crystal	symmetry	system	functional	result
LuTi2InC	P4/mmm, #123	cell parameters taken from ScTi2InC	SOGGA	lowest ω_opt(Γ) (< 0 if imaginary) 119.5 cm^-1
BaMgZn2Ga2	P-3m1, #164	-	PET-OMat-S (machine-learned potential)	lowest ω_opt(Γ) (< 0 if imaginary) 44.28 cm^-1
ordered Mg0.5Zn0.5O	P4/mmm, #123	P = 15 GPa	DFT (PBEsol)	lowest ω_opt(Γ) (< 0 if imaginary) 194.7 cm^-1; orientation-averaged phonon thermal conductivity at 300 K 34.90 W/m·K; lattice contribution to the thermal conductivity normal to the c axis at 300 K 35.23 W/m·K; κ_L along the c axis at 300 K 34.25 W/m·K; κ_l,avg (300 K, no isotope scattering) 36.56 W/m·K
CsI2	C2/m, #12	+6.75% [010]/[100] shear strain	DFT (PBEsol)	lowest ω_opt(Γ) (< 0 if imaginary) 11.19 cm^-1; direction-averaged optical dielectric constant 4.612; long-wavelength index of refraction (isotropic average) 2.147